Computed values

HSE12s predicts that CsCl-type CoSi (space group Pm-3m) has a magnetization M of 0.47 μB per atom.
HSE gives MnCu2B4 (space group Immm) a calculated band gap of 0.00 eV.
r²SCAN gives InGa2BN4 (space group P-4m2) a length of lattice vector a of 3.067 angstrom, a unit-cell parameter c of 9.167 angstrom, a mass density of 6.183 g/cc and a mean nearest-neighbour distance of 1.872 angstrom.
r²SCAN predicts that KCaHgSb (space group P-43m) has an elastic stiffness c44 of 17.56 GPa, a Poisson's ratio (Hill) of 0.217, a longitudinal acoustic velocity (polycrystalline average) of 3.119 km s⁻¹, a polycrystalline transverse sound velocity of 1.876 km s⁻¹ and a θ_D from elastic constants of 195.8 K.
HSE predicts that GdOCl (space group P4/nmm) has a maximum site-projected spin moment of 6.847 μB.
HSE06+D3 predicts that C6H3Cl3 (space group C2/c) ((001) biaxial strain, ε_∥ = -2.4%, ε_⊥ = 0) has a calculated band gap of 4.77 eV.
HSE06+D3(BJ) gives Hf2Sn3S4Se6 (space group P3m1) (+1.5% isotropic strain within the (0001) plane) a calculated band gap of 1.29 eV.
PET-OMat-S (machine-learned potential) gives Ag7Co3 (space group C2/m) (remark: without LO-TO splitting) a highest-frequency Γ mode without LO–TO splitting of 222 cm^-1.
HSE gives MnIrCoPb (space group F-43m) (on the lattice of MnIrCoGe) an elastic stiffness c44 of 154.9 GPa, a maximum site-projected spin moment of 3.855 μB, a Poisson's ratio (Hill) of 0.368, a longitudinal acoustic velocity (polycrystalline average) of 5.289 km s⁻¹, a polycrystalline transverse sound velocity of 2.414 km s⁻¹ and a θ_D from elastic constants of 342.1 K.
OFR2 predicts that BaScIn2O6 (space group R-3) has an E_f of -2.13 eV per atom.
SCAN+rVV10 predicts that Sn3Ge3Se5Te (space group P3m1) has a calculated band gap of 0.25 eV.
revTPSS gives C10H15N3O8 (space group P1) a calculated E_g^dir of 4.549 eV.
TPSS gives ScAlN2 (space group R-3m) a V/N of 9.9 Å³ per atom.
HISS predicts that Re3Si (space group Fm-3m) has a calculated band gap of 0.00 eV.
optB88-vdW predicts that TaVTi2Se8 (space group P-1) (using the TaVSn2Se8 cell parameters) has a density of states N(E) averaged over approximately E_F ± 0.4 eV of 0.567 states/eV per atom, a spin polarization ratio near the Fermi energy of 54.77 % and a maximum site-projected spin moment of 1.934 μB.
GAM gives Cs2AuBi (space group Cmcm) (-3% isotropic strain within the (100) plane) a harmonic mean of the directional hole effective masses of 1.362 m0.